## diamond cubic elemental silicon (space group Fd-3m, No. 227), Ca(i), at the global minimum of its migration energy profile
r²SCAN results
remark: this method missed its lab check
diagonal component of the isotropic elastic dipole tensor, P_11 = P_22 = P_33 (charge state +2, E_F at VBM, positive for lattice expansion): 14.9 eV

## face-centered cubic aluminium, Fe(Al)
r²SCAN results
remark: the same calculation in PBEsol missed its lab check
one third of the trace of the isotropic elastic dipole tensor, Tr(P)/3 (positive if the defect expands the lattice): -4.4 eV